{"compound": "aqueous cleavage of the Ge-Ge bond of Ge(GeH3)(OH)2-GeH3 (a cluster model of germanium) by two HF", "system": "extra explicit H2O: 3, etchant: 1 M and preassociated, path: direct, adduct-free, not the lowest found", "method": "PBE0-D3(BJ)/SMD//B3LYP-D4", "remark": "this method missed its lab check; ωB97M-V's barriers for Ge and SiGe are far above those from measured etch rates", "overall free-energy barrier ΔG‡ (25 °C, largest climb from the reactants or any earlier minimum) [kJ/mol]": 147.3}
{"compound": "gas-phase reaction Y(OEt)3 → YH(OEt)2 + MeCHO", "method": "PBE0-D3(BJ)", "remark": "not checked against measurements", "reaction enthalpy at 298 K [kJ/mol]": 246.0, "reaction entropy at 298 K and 1 bar [J/(mol K)]": 169}
{"compound": "W(OH) on W(110)", "method": "RPBE//rev-vdW-DF2", "remark": "the same calculation in rev-vdW-DF2 missed its lab check", "energy of formation from W(s), H2O(g) and H2(g) [eV]": -0.06}
{"compound": "free pair of neutral rhodium and xenon atoms", "system": "b = 0 trajectory on the lowest electronic state found, as a function of relative translational energy", "method": "scalar-relativistic MP2", "remark": "not checked against measurements", "r_min(E = 1000 eV) [angstrom]": 0.720, "r_min(E = 3000 eV) [angstrom]": 0.520}
{"compound": "wurtzite GaN", "space_group": "P6_3mc, #186", "system": "Fe(Ga)-H(i) pair, charge 0, spin 2, about Cs symmetry, nucleus: Ga with 4 N at 1.92 to 1.96 Å, 3.25 Å from the atom with the most spin, mean of 2 alike", "method": "r2SCAN on HSE06 geometries", "⁶⁹Ga quadrupole coupling constant [MHz]": -4.99, "site spin magnetisation (Voronoi-cell integration) [electrons]": 0.012}
{"compound": "HfSiO4", "space_group": "I4_1/amd, #141", "system": "B(i)", "method": "r2SCAN", "nearest-neighbour distance dNN of B (neighbour: O), charge +3 [angstrom]": 1.48, "nearest-neighbour distance dNN of B (neighbour: O), charge +1 [angstrom]": 1.40, "nearest-neighbour distance dNN of B (neighbour: O), charge -1 [angstrom]": 1.35, "nearest-neighbour distance dNN of B (neighbour: O), charge -2 [angstrom]": 1.44, "nearest-neighbour distance dNN of B (neighbour: O), charge -3 [angstrom]": 1.47}
{"compound": "interstitial H in amorphous In-Ga-Zn oxide (In:Ga:Zn = 1:1:4)", "system": "mean over sites", "method": "r2SCAN + transition-state theory", "remark": "a learned potential made the glass; not checked against measurements; in r2SCAN it would probably ionise first at some sites", "log10 rate constant (s⁻¹) at 100 °C for M–H → M′–H transfer over the lowest barrier, q = -1": 3.8, "log10 rate constant (s⁻¹) at 250 °C for M–H → M′–H transfer over the lowest barrier, q = -1": 6.4, "log10 rate constant (s⁻¹) at 400 °C for M–H → M′–H transfer over the lowest barrier, q = -1": 7.9}
{"compound": "in-layer Ti interstitial defect in free-standing ML 1T-HfS2", "method": "HSE06", "remark": "the same atoms are lower as another defect; such values missed their lab check", "ε(2+/+) − Ev [eV]": 1.25, "Ec − ε(2+/+) [eV]": 0.93, "vacuum-referenced (+2/+1) charge transition level [eV]": -5.81, "ε(+/0) − Ev [eV]": 1.87, "Ec − ε(+/0) [eV]": 0.31, "vacuum-referenced (+1/0) charge transition level [eV]": -5.19}